DFT results

## amorphous TiO2 with 4.1 OH per nm², HfCl4 adsorbed on a full inhibitor layer of acetic acid (bound by AcOH + OH* → C2H3O2* + H2O; 4.1 per nm²), less one molecule per cell,, 1.46 nm² cell
ωB97M-V//r2SCAN+rVV10 results
remark: not checked against measurements; one patch of a glass that a learned potential made
adsorption energy of the intact molecule, negative when bound: -1.25 eV